First-principles data

At the HSE06 on r2SCAN geometries level, a Ga atom (neighbours O at 1.79, 1.85, 1.88 and 1.92 Å; nearest metal Ga at 3.09 Å; 2.33 Å from the defect) at interstitial H (charge +1; as a hydroxyl; nearest metals Zn at 2.2 Å, Ga at 2.3 Å, In at 2.4 Å, In at 2.6 Å and Zn at 2.7 Å) in amorphous-phase InGaZnO₄ (remark: such values missed their lab check; a learned potential made the glass; the sign means little, as η is near 1) shows a ⁷¹Ga quadrupolar coupling constant C_Q of 21.1 MHz and a quadrupolar asymmetry parameter ηQ of 0.94.